DFT results

We ran r2SCAN+U+rVV10 on Ni(NH2SO3)2·4H2O [P-1] and found that its electron mass (at 5° from [1−10]) is 17 m_e and its electron mass (at 18° from the normal to the ab plane) is 27 m_e.